## cyclo[CH₂CH₂CHCHCH] adsorbed on Si-terminated C54-TiSi₂(111)
optB88-vdW//rev-vdW-DF2 results
remark: the same calculation in rev-vdW-DF2 missed its lab check
formation energy (against CH4(g) and H2(g)): 4.65 eV

## cyclo-C(CH₂CH₃)CH₂CH₂CH₂CH₂CH₂ adsorbed on Ru(0001)
RPBE//rev-vdW-DF2 results
remark: the same calculation in rev-vdW-DF2 missed its lab check
formation energy (against CH4(g) and H2(g)): 7.99 eV

## SiI adsorbed on Si-terminated NiSi2(111)
r2SCAN+rVV10//rev-vdW-DF2 results
remark: the same calculation in rev-vdW-DF2 missed its lab check
formation energy (against SiH4(g), HI(g) and H2(g)): -1.04 eV

## OH on the Si-terminated tetragonal MoSi₂(112) surface at an initial O coverage of 7.3 atoms/nm², 1.24 nm² cell
rev-vdW-DF2 results
remark: this method missed its lab check on clean surfaces; the surface itself rearranges; the layer rearranges into a lower form than its reference; the layer has a lower arrangement that the search missed; may include a further rebuilding of the surface
formation energy (against H2O(g) and H2(g)): -1.61 eV
change in adsorption energy from the clean surface (positive if weaker): -0.27 eV

## CCHCHCHCC on Si-terminated tetragonal WSi₂(112)
rev-vdW-DF2 results
remark: this method missed its lab check
formation energy (against CH4(g) and H2(g)): 7.51 eV

## BH adsorbed on the Ni(111) surface
rev-vdW-DF2 results
remark: this method missed its lab check
formation energy (against BH3(g) and H2(g)): -1.49 eV

## CHCC* on Co/Si-terminated CoSi₂(110)
r2SCAN+rVV10//rev-vdW-DF2 results
remark: the same calculation in rev-vdW-DF2 missed its lab check
formation energy (against CH4(g) and H2(g)): 4.65 eV

## N occupying the oxygen site in amorphous 2:1:1 In-Ga-Zn oxide, at an O site originally bonded to Ga at 1.87 Å, In at 2.05 Å, In at 2.14 Å, Fermi level at the conduction band minimum, against ½N2 and ½O2
HISS results
remark: a learned potential made the glass; not checked against measurements, and a related check on crystals missed; a single hole may be bound too weakly; one site in one model
formation energy (charge 0): 4.64 eV

## CN on C-precovered Mo(321) (9.0 C/nm²), 1.11 nm² cell
rev-vdW-DF2 results
remark: this method missed its lab check on clean surfaces; the surface itself rearranges; the layer rearranges into a higher form than its reference, and a lower one may exist; the search may have missed a lower arrangement of the layer; may include a further rebuilding of the surface
formation energy (against CH4(g), NH3(g) and H2(g)): 1.09 eV
change in adsorption energy from the clean surface (positive if weaker): 0.73 eV

## N on O's site in amorphous In-Ga-Zn oxide (In:Ga:Zn = 1:3:2), at an O site originally bonded to Ga at 1.84 Å, Zn at 1.89 Å, In at 2.16 Å, Fermi level at the conduction band minimum, against ½N2 and ½O2
HISS results
remark: a learned potential made the glass; not checked against measurements, and a related check on crystals missed; a single hole may be bound too weakly; one site in one model; may include the glass's own relaxation
formation energy (charge 0): 4.52 eV

## Al(CH3CH(CH2)CH3)Cl adsorbed on Al-terminated γ-TiAl(110)
optB88-vdW//rev-vdW-DF2 results
remark: the same calculation in rev-vdW-DF2 missed its lab check
formation energy (against Al(s), CH4(g), HCl(g) and H2(g)): -0.16 eV

## interstitial fluorine in amorphous indium gallium zinc oxide (In:Ga:Zn = 4:2:3), at a site where it rests at charge -1 as a fluoride ion, with F bonded to Zn at 2.14 Å, In at 2.26 Å, In at 2.30 Å, Fermi level at the conduction band minimum, against ½F2
HSE06 results
remark: a learned potential made the glass; not checked against measurements; one site in one model
formation energy (charge -1): -3.38 eV

## N on O's site in amorphous In-Zn oxide (In:Zn = 2:1), at an O site originally bonded to In at 2.04 Å, In at 2.05 Å, In at 2.11 Å, Fermi level at the conduction band minimum, against ½N2 and ½O2
r²SCAN results
remark: a learned potential made the glass; not checked against measurements, and a related check on crystals missed; one site in one model; includes a lasting rearrangement of the glass
formation energy (charge +1): 5.07 eV

## Al(N(CH3)2)Cp adsorbed on Al/Rh-terminated RhAl(110)
r2SCAN+rVV10//rev-vdW-DF2 results
remark: the same calculation in rev-vdW-DF2 missed its lab check
formation energy (against Al(s), CH4(g), NH3(g) and H2(g)): 5.82 eV

## F occupying the oxygen site in amorphous 1:2:1 In-Ga-Zn oxide, at an O site originally bonded to Ga at 1.84 Å, Ga at 1.87 Å, Zn at 2.33 Å, Fermi level at the conduction band minimum, against ½F2 and ½O2
HISS results
remark: a learned potential made the glass; not checked against measurements; one site in one model; includes a lasting rearrangement of the glass
formation energy (charge -1): 0.15 eV

## Ni(EtCp) adsorbed on Al/Ni-terminated NiAl(110)
r2SCAN+rVV10//rev-vdW-DF2 results
remark: the same calculation in rev-vdW-DF2 missed its lab check
formation energy (against Ni(s), CH4(g) and H2(g)): 6.76 eV

## one Cl atom replacing one O atom in amorphous In-Ga oxide (In:Ga atomic ratio 1:1), mean over sites, Fermi level at the conduction band minimum, against ½Cl2 and ½O2
HSE06 (relaxed in HSE06) results
remark: a learned potential made the glass; not checked against measurements; some of its traps are shallow in r2SCAN, and may ionise in a larger cell
formation energy (charge -1): 3.61 eV

## CHC adsorbed on Si-terminated Mo5Si3(110)
rev-vdW-DF2 results
remark: this method missed its lab check
formation energy (against CH4(g) and H2(g)): 2.77 eV

## CH2OH adsorbed on Si-terminated TaSi2(10-12)
RPBE//rev-vdW-DF2 results
remark: the same calculation in rev-vdW-DF2 missed its lab check
formation energy (against CH4(g), H2O(g) and H2(g)): 1.45 eV

## CH₂OH adsorbed on the Co(0001) surface
optB88-vdW//rev-vdW-DF2 results
remark: the same calculation in rev-vdW-DF2 missed its lab check
formation energy (against CH4(g), H2O(g) and H2(g)): 1.20 eV

## F occupying the oxygen site in amorphous 10:1:1 In-Ga-Zn oxide, mean over sites, Fermi level at the conduction band minimum, against ½F2 and ½O2
DD-PBE0 results
remark: a learned potential made the glass; not checked against measurements; the sites that gave a value needn't be typical; some sites trap no further electrons; some of its traps are shallow in r2SCAN, and may ionise in a larger cell
formation energy (charge -1): 0.60 eV

## atomic oxygen on the (111) surface of rhodium precovered with 1.9 ethylcyclopentadienyl groups per square nanometer, 1.57 nm² cell
RPBE//rev-vdW-DF2 results
remark: the same calculation in rev-vdW-DF2 missed its lab check on clean surfaces
formation energy (against H2O(g) and H2(g)): 0.48 eV

## fluorine-on-oxygen substitutional defect in InGaZnO₄ (amorphous), at an O site originally bonded to In at 2.06 Å, Zn at 2.16 Å, In at 2.21 Å, In at 2.24 Å, Fermi level at the conduction band minimum, against ½F2 and ½O2
HISS results
remark: a learned potential made the glass; not checked against measurements; one site in one model
formation energy (charge +1): -0.60 eV

## V_O defect in the interface region of HfO₂ on Si(001), 6.6 Å into the amorphous HfO2 from interface 2, the lower (001) face of Si against HfO2, at a site bonded to 3 Hf, Fermi level at the VBM of Si, against O2 molecules
r²SCAN results
remark: one site in one model; not checked against measurements
formation energy (charge +1): 5.58 eV
formation energy (charge 0): 6.52 eV

## Ti(NH₃)* on N/Ti-terminated TiN(100)
rev-vdW-DF2 results
remark: this method missed its lab check
formation energy (against Ti(s) and NH3(g)): 1.01 eV

## interstitial O in amorphous In-Ga-Zn oxide (In:Ga:Zn = 2:1:2), at a site where it rests at charge 0 as a peroxide ion, with O bonded to Ga at 2.05 Å, In at 2.24 Å, and O bonded to Ga at 1.91 Å, In at 2.21 Å, Fermi level at the conduction band minimum, against ½O2
DD-PBE0 results
remark: a learned potential made the glass; not checked against measurements, and a related check on crystals missed; a single hole may be bound too weakly; one site in one model
formation energy (charge -1): 0.21 eV

## water molecule taken up intact or as two OH groups by an amorphous oxide of indium, gallium and zinc in the atomic ratio 1:1:4, at a site beside a void where it rests at charge 0 as two hydroxyls, with O bonded to Zn at 2.06 Å, Zn at 2.07 Å, Zn at 2.14 Å, and O bonded to Ga at 2.02 Å, Zn at 2.03 Å, Zn at 2.24 Å, Fermi level at the conduction band minimum, against water vapour
r²SCAN results
remark: a learned potential made the glass; not checked against measurements, and a related check on crystals missed; without dispersion; one site in one model
formation energy (charge 0): -1.19 eV

## F on O's site in amorphous Ga-Zn oxide (Ga:Zn = 1:5), at an O site originally bonded to Zn at 1.89 Å, Zn at 1.94 Å, Zn at 1.96 Å, Zn at 2.19 Å, Fermi level at the conduction band minimum, against ½F2 and ½O2
r²SCAN results
remark: a learned potential made the glass; not checked against measurements; one site in one model
formation energy (charge +1): -1.05 eV

## AlH(iPr-amd) adsorbed on Cu(111), iPr-amd: N,N'-diisopropylacetamidinate
RPBE//rev-vdW-DF2 results
remark: the same calculation in rev-vdW-DF2 missed its lab check
formation energy (against Al(s), CH4(g), NH3(g) and H2(g)): 7.35 eV

## Al(CH3)Cp adsorbed on Al/Sc-terminated Al3Sc(111)
rev-vdW-DF2 results
remark: this method missed its lab check
formation energy (against Al(s), CH4(g) and H2(g)): 5.33 eV

## oxygen vacancy in amorphous indium–gallium–zinc oxide (In:Ga:Zn atomic ratio 4:1:1), mean over 6 sites with 4 In around the O site, Fermi level at the conduction band minimum, against ½O2
HSE06 results
remark: a learned potential made the glass; not checked against measurements; some of its traps are shallow in r2SCAN, and may ionise in a larger cell
formation energy (charge 0): 3.36 eV

## V_Si near the SiO₂/Si(001) interface, model 3, 8.8 Å into the Si from interface 2, at a site bonded to 4 Si, Fermi level at the VBM of Si, against Si
HISS results
remark: one site in one model; not checked against measurements
formation energy (charge +2): 4.25 eV
formation energy (charge +1): 4.15 eV
formation energy (charge 0): 4.46 eV